Within PBE+rVV10L, a two-dimensional (2D) nanosheet of GaAl2In3Se6 (remark: doubtful) is found to have a CBM depth below vacuum of 3.94 eV.

Within PBE0@PBE, a two-dimensional (2D) nanosheet of GaAl3Te2Se2 (remark: doubtful) is found to have a CBM depth below vacuum of 3.03 eV.

Within hybrid DFT (HSE06), a neutral Ga-on-In antisite (Ga_{In}) in a sheet of GaInS2 (periodic cell with 36 atoms) (remark: doubtful) is found to have a CBM depth below vacuum of 3.98 eV.

Within HSE06@PBE, the (010) face of SnSi3 in Fmm2 (H-terminated 9.6 Å slab) is found to have a CBM depth below vacuum of 3.54 eV.

The (100) surface of Cu3In2AlO6 in C2/m (21.1 Å film) was studied in revPBE+D3(BJ), where its CBM depth below vacuum equals 5.39 eV.

Within hybrid DFT (HSE06), the (100) face of InSc2Y2N5 in C2/m (19.2 Å thick layer) is found to have a CBM depth below vacuum of 2.86 eV.

The (110) face of zinc blende gallium nitride in F-43m (8.0 Å thick layer) was studied in DFT-PBE, where its CBM depth below vacuum equals 4.30 eV. When GaN (P63mc) is measured, the electron affinity is 4.1 eV.

The (11-20) face of rosiaite-type calcium metaantimonate (5.3 Å thick layer) was studied in PBE+D3, where its CBM depth below vacuum equals 5.39 eV.

Within DFT-PBEsol, the (100) surface of TiSnO4 in I-4m2 (5.8 Å film) is found to have a CBM depth below vacuum of 4.29 eV.

Within r2SCAN+D3(BJ), a two-dimensional (2D) nanosheet of Zn2PI in R3m (3L) (remark: doubtful) is found to have a CBM depth below vacuum of 2.63 eV.

Within DFT-PBEsol, the (110) surface of Ca3CdO4 in P4/mmm (9.5 Å film) is found to have a CBM depth below vacuum of 2.28 eV.

Within DFT-PBE, the (11-20) face of CuPt-ordered Ga2PAs (6.0 Å thick layer) is found to have a CBM depth below vacuum of 4.78 eV.

The (110) surface of rock-salt BaS in Fm-3m (15.7 Å film) was studied in DFT-PBEsol, where its CBM depth below vacuum equals 2.23 eV. When BaS (cubic, Fm-3m) is measured, the electron affinity is 0.84 eV (800 K).

A two-dimensional (2D) nanosheet of TeCrO6 in Pm (2L) was studied in PBE+D3(BJ) (remark: doubtful), where its CBM depth below vacuum equals 6.82 eV.

Within hybrid DFT (HSE06), the (100) surface of SnPbSeTe in P4/nmm (4.4 Å film) is found to have a CBM depth below vacuum of 3.33 eV.

Within AM05, the (10-10) surface of wurtzite AlP in P63mc (16.8 Å film) is found to have a CBM depth below vacuum of 3.83 eV.